Computed values

Crystal	Case	Theory	Remark	Result
H adsorbed as a single atom on IrAl(110) with Al/Ir termination and 15.6 Al per nm² preadsorbed	surface cell area 1.02 nm²	rev-vdW-DF2	-	minimum adsorbate–surface H–Al distance 1.68 angstrom
tris(silyl)amine on bare AlN(101̄0)	molecularly adsorbed at 1.08 per nm²	r2SCAN+rVV10	at best metastable, as a reacted form is lower in r2SCAN+rVV10	shortest H-Al bond length between adsorbate and surface 1.90 angstrom; largest Si-H bond length change upon adsorption 0.042 angstrom; largest Si-N bond length change upon adsorption -0.021 angstrom